Q: What does r²SCAN on r²SCAN+rVV10 geometries give for a surface Hf atom (bonded to 6 O; 0.9 Å below the adsorbate-free surface's top heavy atom) beside reacted H2O2 (split into HO2 (on Hf) and H (on O)) on HfO2(001) (monoclinic, clean surface) (adsorption density 0.95 nm⁻²) (remark: the surface is metastable, as it has a lower form; other products may be lower)?
A: The Bader charge of Hf (ground state) is 2.65 e and the Bader charge of Hf (with the core hole, counting its charge) is 2.79 e.